Calculated properties

| formula | symmetry | case | functional | remark | result |
|---|---|---|---|---|---|
| π-Al9FeMg3Si5 | - | geometry optimized at the r²SCAN level | DFT (PBEsol) | - | areal ballistic conductance for transport normal to the (0001) plane 0.278 ×10¹⁵ S/m²; areal ballistic conductance for transport normal to the (10-10) plane 0.269 ×10¹⁵ S/m²; areal ballistic conductance for transport normal to the (11-20) plane 0.272 ×10¹⁵ S/m²; areal ballistic conductance for transport normal to the (10-11) plane 0.275 ×10¹⁵ S/m² |
| B1 NbC | - | geometry optimized at the r²SCAN level | HSE06 hybrid DFT | - | areal ballistic conductance for transport normal to the (001) plane 0.915 ×10¹⁵ S/m²; areal ballistic conductance for transport normal to the (110) plane 1.05 ×10¹⁵ S/m²; areal ballistic conductance for transport normal to the (111) plane 1.10 ×10¹⁵ S/m² |
| MoRhP | Pnma | r2SCAN structure, axes b < a < c | r2SCAN with spin–orbit coupling | - | areal ballistic conductance for transport normal to the (001) plane 0.189 ×10¹⁵ S/m²; areal ballistic conductance for transport normal to the (100) plane 0.232 ×10¹⁵ S/m²; areal ballistic conductance for transport normal to the (010) plane 0.364 ×10¹⁵ S/m²; areal ballistic conductance for transport normal to the (110) plane 0.326 ×10¹⁵ S/m²; areal ballistic conductance for transport normal to the (101) plane 0.223 ×10¹⁵ S/m²; areal ballistic conductance for transport normal to the (011) plane 0.332 ×10¹⁵ S/m² |
| L10 CdPd | - | - | HSE06 hybrid DFT | not checked against measurements | areal ballistic conductance for transport normal to the (001) plane 0.809 ×10¹⁵ S/m²; areal ballistic conductance for transport normal to the (100) plane 0.602 ×10¹⁵ S/m²; areal ballistic conductance for transport normal to the (110) plane 0.511 ×10¹⁵ S/m²; areal ballistic conductance for transport normal to the (101) plane 0.634 ×10¹⁵ S/m²; areal ballistic conductance for transport normal to the (111) plane 0.610 ×10¹⁵ S/m²; orientation-averaged ballistic conductance per unit area 0.632 ×10¹⁵ S/m² |
| intermetallic Ni5Al3 | Cmmm, #65 | r2SCAN-relaxed structure, c < a < b | DFT (PBEsol) | - | areal ballistic conductance for transport normal to the (111) plane 0.628 ×10¹⁵ S/m² |
| cuprostibite (Cu2Sb) | - | - | r2SCAN meta-GGA | not checked against measurements | areal ballistic conductance for transport normal to the (001) plane 0.564 ×10¹⁵ S/m²; areal ballistic conductance for transport normal to the (100) plane 0.690 ×10¹⁵ S/m²; areal ballistic conductance for transport normal to the (110) plane 0.677 ×10¹⁵ S/m²; areal ballistic conductance for transport normal to the (101) plane 0.646 ×10¹⁵ S/m²; areal ballistic conductance for transport normal to the (111) plane 0.652 ×10¹⁵ S/m²; orientation-averaged ballistic conductance per unit area 0.642 ×10¹⁵ S/m² |
| palladium phosphide PdP3 | Im-3, #204 | geometry optimized at the r²SCAN level | LAK | - | areal ballistic conductance for transport normal to the (001) plane 0.289 ×10¹⁵ S/m²; areal ballistic conductance for transport normal to the (110) plane 0.287 ×10¹⁵ S/m²; areal ballistic conductance for transport normal to the (111) plane 0.291 ×10¹⁵ S/m² |
| Zr3O | P6322 | r2SCAN structure | HSE06 hybrid DFT | - | areal ballistic conductance for transport normal to the (0001) plane 0.464 ×10¹⁵ S/m²; areal ballistic conductance for transport normal to the (10-10) plane 0.216 ×10¹⁵ S/m²; areal ballistic conductance for transport normal to the (11-20) plane 0.218 ×10¹⁵ S/m²; areal ballistic conductance for transport normal to the (10-11) plane 0.383 ×10¹⁵ S/m² |
| CaAg | Cmcm | - | r2SCAN with spin–orbit coupling | not checked against measurements | areal ballistic conductance for transport normal to the (001) plane 0.633 ×10¹⁵ S/m²; areal ballistic conductance for transport normal to the (100) plane 0.426 ×10¹⁵ S/m²; areal ballistic conductance for transport normal to the (010) plane 0.489 ×10¹⁵ S/m²; areal ballistic conductance for transport normal to the (110) plane 0.447 ×10¹⁵ S/m²; areal ballistic conductance for transport normal to the (101) plane 0.579 ×10¹⁵ S/m²; areal ballistic conductance for transport normal to the (011) plane 0.625 ×10¹⁵ S/m² |
| lanthanum rhodium germanide LaRh6Ge4 | P-6m2, #187 | geometry optimized at the r²SCAN level | r2SCAN meta-GGA | - | areal ballistic conductance for transport normal to the (0001) plane 0.403 ×10¹⁵ S/m²; areal ballistic conductance for transport normal to the (10-10) plane 0.307 ×10¹⁵ S/m²; areal ballistic conductance for transport normal to the (11-20) plane 0.309 ×10¹⁵ S/m²; areal ballistic conductance for transport normal to the (10-11) plane 0.366 ×10¹⁵ S/m² |
| SrAlGe | P-6m2 | r2SCAN structure | r2SCAN with spin–orbit coupling | the lattice has imaginary phonons at 295 K in one or more functionals | areal ballistic conductance for transport normal to the (0001) plane 0.296 ×10¹⁵ S/m²; areal ballistic conductance for transport normal to the (10-10) plane 0.414 ×10¹⁵ S/m²; areal ballistic conductance for transport normal to the (11-20) plane 0.411 ×10¹⁵ S/m²; areal ballistic conductance for transport normal to the (10-11) plane 0.382 ×10¹⁵ S/m² |
| intermetallic MgRuSn4 | I4/mcm, #140 | geometry optimized at the r²SCAN level | LAK | - | areal ballistic conductance for transport normal to the (001) plane 0.228 ×10¹⁵ S/m²; areal ballistic conductance for transport normal to the (100) plane 0.0950 ×10¹⁵ S/m²; areal ballistic conductance for transport normal to the (110) plane 0.103 ×10¹⁵ S/m²; areal ballistic conductance for transport normal to the (101) plane 0.157 ×10¹⁵ S/m²; areal ballistic conductance for transport normal to the (111) plane 0.143 ×10¹⁵ S/m² |
| indium niobium sulfide InNbS2 | P-6m2, #187 | geometry optimized at the r²SCAN level | r2SCAN with spin–orbit coupling | - | areal ballistic conductance for transport normal to the (0001) plane 0.206 ×10¹⁵ S/m²; areal ballistic conductance for transport normal to the (10-10) plane 0.313 ×10¹⁵ S/m²; areal ballistic conductance for transport normal to the (11-20) plane 0.307 ×10¹⁵ S/m²; areal ballistic conductance for transport normal to the (10-11) plane 0.314 ×10¹⁵ S/m² |
| lithium magnesium palladium antimonide LiMgPdSb | F-43m, #216 | geometry optimized at the r²SCAN level | DFT (PBEsol) | the lattice has imaginary phonons at 295 K in one or more functionals | areal ballistic conductance for transport normal to the (001) plane 0.178 ×10¹⁵ S/m²; areal ballistic conductance for transport normal to the (110) plane 0.179 ×10¹⁵ S/m²; areal ballistic conductance for transport normal to the (111) plane 0.180 ×10¹⁵ S/m² |
| hafnium tungsten silicide HfWSi | Pnma, #62 | r²SCAN geometry, b < a < c setting | LAK | - | areal ballistic conductance for transport normal to the (111) plane 0.320 ×10¹⁵ S/m² |
| tantalum boride Ta2B | I4/mcm, #140 | geometry optimized at the r²SCAN level | LAK | the lattice has imaginary phonons at 295 K in one or more functionals | areal ballistic conductance for transport normal to the (001) plane 0.816 ×10¹⁵ S/m²; areal ballistic conductance for transport normal to the (100) plane 0.455 ×10¹⁵ S/m²; areal ballistic conductance for transport normal to the (110) plane 0.434 ×10¹⁵ S/m²; areal ballistic conductance for transport normal to the (101) plane 0.724 ×10¹⁵ S/m²; areal ballistic conductance for transport normal to the (111) plane 0.659 ×10¹⁵ S/m² |
| YAgSb2 | P4/nmm | r2SCAN structure | r2SCAN meta-GGA | - | areal ballistic conductance for transport normal to the (001) plane 0.125 ×10¹⁵ S/m²; areal ballistic conductance for transport normal to the (100) plane 0.390 ×10¹⁵ S/m²; areal ballistic conductance for transport normal to the (110) plane 0.345 ×10¹⁵ S/m²; areal ballistic conductance for transport normal to the (101) plane 0.369 ×10¹⁵ S/m²; areal ballistic conductance for transport normal to the (111) plane 0.334 ×10¹⁵ S/m² |
| intermetallic LiIrIn2 | Fm-3m, #225 | - | TASK | not checked against measurements | areal ballistic conductance for transport normal to the (001) plane 0.779 ×10¹⁵ S/m²; areal ballistic conductance for transport normal to the (110) plane 0.757 ×10¹⁵ S/m²; areal ballistic conductance for transport normal to the (111) plane 0.770 ×10¹⁵ S/m²; orientation-averaged ballistic conductance per unit area 0.768 ×10¹⁵ S/m² |
| intermetallic CaCu5 | P6/mmm, #191 | - | TASK | not checked against measurements | areal ballistic conductance for transport normal to the (0001) plane 0.942 ×10¹⁵ S/m²; areal ballistic conductance for transport normal to the (10-10) plane 0.609 ×10¹⁵ S/m²; areal ballistic conductance for transport normal to the (11-20) plane 0.625 ×10¹⁵ S/m²; areal ballistic conductance for transport normal to the (10-11) plane 0.855 ×10¹⁵ S/m²; orientation-averaged ballistic conductance per unit area 0.754 ×10¹⁵ S/m² |
| scandium nickel carbide Sc3NiC4 | Immm, #71 | crystal structure from r²SCAN, cell edges a, b, c in order of increasing length | HSE06 hybrid DFT | - | areal ballistic conductance for transport normal to the (001) plane 0.0923 ×10¹⁵ S/m²; areal ballistic conductance for transport normal to the (100) plane 0.322 ×10¹⁵ S/m²; areal ballistic conductance for transport normal to the (010) plane 0.221 ×10¹⁵ S/m²; areal ballistic conductance for transport normal to the (110) plane 0.284 ×10¹⁵ S/m²; areal ballistic conductance for transport normal to the (101) plane 0.312 ×10¹⁵ S/m²; areal ballistic conductance for transport normal to the (011) plane 0.210 ×10¹⁵ S/m² |
| intermetallic CaHgSn | P6_3mc, #186 | geometry optimized at the r²SCAN level | r2SCAN with spin–orbit coupling | - | areal ballistic conductance for transport normal to the (0001) plane 0.0454 ×10¹⁵ S/m²; areal ballistic conductance for transport normal to the (10-10) plane 0.0728 ×10¹⁵ S/m²; areal ballistic conductance for transport normal to the (11-20) plane 0.0734 ×10¹⁵ S/m²; areal ballistic conductance for transport normal to the (10-11) plane 0.0684 ×10¹⁵ S/m² |
| niobium vanadium silicide Nb4V2Si5 | Ibam, #72 | r2SCAN-relaxed structure, c < a < b | HSE06 hybrid DFT | - | areal ballistic conductance for transport normal to the (001) plane 0.419 ×10¹⁵ S/m²; areal ballistic conductance for transport normal to the (100) plane 0.379 ×10¹⁵ S/m²; areal ballistic conductance for transport normal to the (010) plane 0.263 ×10¹⁵ S/m²; areal ballistic conductance for transport normal to the (110) plane 0.366 ×10¹⁵ S/m²; areal ballistic conductance for transport normal to the (101) plane 0.431 ×10¹⁵ S/m²; areal ballistic conductance for transport normal to the (011) plane 0.415 ×10¹⁵ S/m² |
| A15 PtMo3 | - | geometry optimized at the r²SCAN level | HSE06 hybrid DFT | the lattice has imaginary phonons at 295 K in one or more functionals | areal ballistic conductance for transport normal to the (001) plane 0.692 ×10¹⁵ S/m²; areal ballistic conductance for transport normal to the (110) plane 0.758 ×10¹⁵ S/m²; areal ballistic conductance for transport normal to the (111) plane 0.795 ×10¹⁵ S/m² |
| lithium calcium silicide LiCaSi2 | Pnma, #62 | r²SCAN geometry, b < a < c setting | r2SCAN meta-GGA | - | areal ballistic conductance for transport normal to the (001) plane 0.193 ×10¹⁵ S/m²; areal ballistic conductance for transport normal to the (100) plane 0.212 ×10¹⁵ S/m²; areal ballistic conductance for transport normal to the (010) plane 0.368 ×10¹⁵ S/m²; areal ballistic conductance for transport normal to the (110) plane 0.359 ×10¹⁵ S/m²; areal ballistic conductance for transport normal to the (101) plane 0.204 ×10¹⁵ S/m²; areal ballistic conductance for transport normal to the (011) plane 0.356 ×10¹⁵ S/m² |